Task: estimate the PBEsol result for In2PAs [P-4m2] (at 0.5 GPa).
Answer: lattice parameter a 4.215 Å, c lattice constant 5.947 Å, mass density 5.273 g cm⁻³, mean nearest-neighbour (NN) spacing 2.565 Å, shortest center-to-vertex distance in the In coordination polyhedron 2.551 Å and first-shell In bond distance (max.) 2.608 Å